The (10-11) surface of SrZnPdF6 in P312 (ending in F over F and Zn, from the bulk band edges) was studied in HSE06 hybrid DFT, where its ionisation energy equals 8.15 eV.
monoclinic AuPdBa4 in C2/c was studied in r2SCAN+rVV10, where its interlayer distance in the bulk crystal equals 9.14 Å and its shortest interlayer contact equals 4.61 Å.
Within HSE06 hybrid DFT, the (10-11) surface of Cu3NbSeS3 in R3m (ending in half a plane of Cu over Se, from the bulk band edges) is found to have an ionisation energy of 5.20 eV.
A Mn-for-Sr substitution (Mn_Sr) in tetragonal Au2SrS2 in I4_1/amd was studied in r2SCAN+rVV10 with HSE06 band edges, where its (+/0) level relative to the valence band maximum equals 0.27 eV and its donor ionization energy (+/0) equals 2.15 eV.
A vacancy on the Se sublattice (V_Se) in tetragonal SnMgAg2Se4 in I-4 was studied in r2SCAN+rVV10 with HSE06 band edges (remark: further charges may be stable), where its (2+/+) level relative to the valence band maximum equals 0.24 eV, its (2+/+) level's depth below the conduction band minimum equals 1.06 eV, its (+/0) level relative to the valence band maximum equals 0.26 eV and its donor ionization energy (+/0) equals 1.05 eV.
H migration by the interstitial mechanism in InP (zinc-blende, charge +1) was studied in HSE06 hybrid DFT, where its Em (3D) equals 1.02 eV.
A vacancy on the Ag sublattice (V_Ag) in monoclinic GaAgTeSe in Cc (under the most favorable growth conditions for the defect) was studied in r2SCAN+rVV10 with HSE06 band edges, where its ΔEf(q = 0) with the Fermi energy at the VBM equals 0.66 eV and its ΔEf(q = -1) with the Fermi energy at the VBM equals 0.69 eV.
Interstitial Ta in BiTa7O19 in P-6c2 (in the growth that favours it most) was studied in r2SCAN with HSE06 band edges (remark: further charges may be stable), where its formation energy (EF = Eg/2) equals -0.02 eV.
Within r2SCAN meta-GGA, the (11-2) surface of RbGaCr2O8 in C2/m (ending in O over O and 2 O) is found to have a height of occupied surface states above the valence-band maximum (VBM) of 0.36 eV and a half the trace of the surface stress tensor (tensile positive) of 0.3 N/m.
Within r2SCAN with HSE06 band edges, Cd vacancy in CdBe2Se3 in Fdd2 (remark: further charges may be stable) is found to have a luminescence band width at room temperature for capture of an electron by the defect with charge -1 of 0.38 eV.
Within r2SCAN meta-GGA, a self-trapped electron in LiSi2N3 in Cmc21 is found to have a polaron binding energy of 0.60 eV, an Ec − Et of 2.77 eV, a distortion energy E_dist of 2.17 eV and a migration barrier of 0.60 eV.
A configurationally random alloy of Nb3Sn0.75Rh0.25 in Pm-3n was studied in r2SCAN meta-GGA, where its average volume per atom equals 18.2 A^3/atom.
Within r2SCAN meta-GGA, a (102) slab of tetragonal Zn2OSe in I-42d (outermost layer Zn, subsurface Zn2O2Se2) is found to have a calculated forbidden gap width at the crystal surface of 1.15 eV.
Within r2SCAN with HSE06 band edges, O on As's site in Ti2Ir2BiAs in Pm (site 1b at 0.12 0.5 0.88) (remark: further charges may be stable) is found to have an unpaired electron number in the q = 0 state of 1, an unpaired electron number in the q = -1 state of 0.00, an unpaired electron number in the q = -2 state of 1 and an unpaired electron number in the q = -3 state of 0.00.
Within r2SCAN meta-GGA, a (001) slab of monoclinic WYN3 in P2_1/m (outermost layer N, subsurface W) is found to have a surface energy of 0.54 J m-2.
Within r2SCAN with HSE06 band edges, a F-for-O substitution (F_O) in orthorhombic Au2O3 (auric oxide) in Fdd2 (Wyckoff position 8a (0, 0, 0.06)) is found to have an unpaired electron number in the q = +1 state of 0.00 and an unpaired electron number in the q = 0 state of 1.
Ba on Sr's site in Ba2SrTeO6 in R-3 was studied in r2SCAN with HSE06 band edges (remark: further charges may be stable), where its (+/0) level relative to the valence band maximum equals 0.82 eV and its donor ionization energy (+/0) equals 4.46 eV.
Within r2SCAN with HSE06 band edges, a Li-for-Sr substitution (Li_Sr) in monoclinic Sr3B6O11F2 in P2_1 (Wyckoff position 2a at (0.02, 0, 0.24), chemical potentials most favourable to the defect) (remark: further charges may be stable) is found to have a ΔEf(q = 0) with the Fermi energy at the VBM of 2.12 eV and a ΔEf(q = -1) with the Fermi energy at the VBM of 3.92 eV.
The (101) surface of CuBe2GaS4 in I-42m (ending in half a plane of Cu over S) was studied in r2SCAN meta-GGA, where its surface energy equals 0.73 J m-2.
Interstitial H (H_i) in monoclinic Zn3CaO4 in Cm (under the most favorable growth conditions for the defect) was studied in r2SCAN with HSE06 band edges, where its ΔEf(q = +1) with the Fermi energy at the VBM equals -1.61 eV, its ΔEf(q = 0) with the Fermi energy at the VBM equals 1.37 eV and its ΔEf(q = -1) with the Fermi energy at the VBM equals 4.86 eV.
Interstitial H (H_i) in monoclinic W3ZrFr2O12 in C2 was studied in r2SCAN with HSE06 band edges (remark: further charges may be stable), where its E_ZPL (hole capture, initial charge 0) equals 3.46 eV, its Franck–Condon shift for hole capture at charge 0 equals 0.74 eV, its average phonon energy for hole capture in charge state 0 equals 89 meV, its lower limit on the Huang–Rhys factor for hole capture by a center of charge 0 equals 8.3, its classical energy barrier for hole capture by multiphonon emission at charge 0 equals 2.49 eV and its luminescence band maximum for radiative capture of a hole by the defect with charge 0 equals 2.72 eV.
Within r2SCAN meta-GGA, a neutral P vacancy in Al2AsP in P-4m2 (P-rich) is found to have a ΔEf of 4.86 eV.
A neutral vacancy on the Zr sublattice (V_Zr) in rhombohedral Sr6CaZrB6O18 in R-3 (zirconium-rich environment) was studied in r2SCAN meta-GGA, where its ΔEf without atomic relaxation equals 16.71 eV and its ΔM_net equals 4 Bohr magnetons.
Within HSE06 hybrid DFT, the Ga-Au pair (Ga_Si–Au_Si) in c-silicon is found to have an E_bind for Fermi level at the valence band maximum (> 0 is attractive) of 1.26 eV, an E_bind for Fermi level in the middle of the gap (> 0 is attractive) of 0.67 eV, an E_bind for Fermi level at the conduction band minimum (> 0 is attractive) of 0.16 eV and an E_bind for neutral pair from neutral constituents (> 0 is attractive) of 1.24 eV.